Computed values

Task: estimate the r²SCAN result for an O atom (bonded to 4 In at 2.08 to 2.34 Å) in amorphous In2O3 (defect-free, quenched sample 4) (remark: such values missed their lab check; a learned potential made the glass).
Answer: ¹⁷O C_Q 2.81 MHz and quadrupolar asymmetry parameter ηQ 0.53